Calculated properties

| Formula | Symmetry | System | lab value | Theory | Remark | Mean electron effective mass [m_e] |
|---|---|---|---|---|---|---|
| LuNbO4 | #115 | 12 GPa | - | r²SCAN | doubtful | 0.65 |
| MgInAlO4 | #74 | uniaxially strained by -2% along [001] | - | GGA-PBEsol | - | 0.30 |
| rock-salt PbSe | - | - | electron mass 0.3 m_e (density-of-states) | LDA (VWN) | doubtful: the gap is so narrow that the bands may be inverted | 0.11 |
| Cu2AlGaS4 | #82 | -3% isotropic strain within the (001) plane | - | LDA | - | 0.16 |
| Ba2ZrPbO6 | #123 | - | - | r²SCAN | - | 0.21 |
| SnTiSi2O8 | #47 | - | - | mBJ | - | 1.12 |
| InGa3N4 | Amm2 | -1.5% biaxial strain in the (010) plane | - | GGA-PBE | - | 0.09 |
| hexagonal BN | - | biaxially strained by +2% in the (0001) plane, cell otherwise fixed | - | rev-vdW-DF2 | - | 0.52 |
| SrAl2ZrO6 | #123 | 2 GPa | - | r²SCAN | - | 0.64 |
| NaBiTi2O6 | #99 | - | - | LDA | doubtful | 0.78 |
| vacancy-ordered double perovskite K2PtBr6 | Fm-3m | at 2 GPa | - | GGA-PBEsol | - | 0.36 |
| HfZrSn2S8 | #6 | -2% isotropic strain within the (001) plane | - | r²SCAN+D3(BJ) | - | 0.69 |
| CdSiO3 | #155 | - | - | GGA-PBE | - | 0.27 |
| trigonal Li2ZrF6 | - | +1% isotropic strain within the (0001) plane | - | GGA-PBEsol | doubtful | 4.42 |
| PbGeSi2O8 | C2 | - | - | GGA-PBEsol | - | 0.75 |
| ordered Ge2.5Sn0.5N4 | #82 | - | - | GGA-PBE | - | 0.16 |